First-principles data

Ru(EtCp)2 adsorbed on bare monoclinic ZrO2(-111), coverage 0.75 per nm², intact by r2SCAN+rVV10 -> shortest bond from adsorbate C to surface Zr 2.80 Å, largest Ru-C bond length change upon adsorption -0.033 Å, largest change in C-C bond length on adsorption 0.013 Å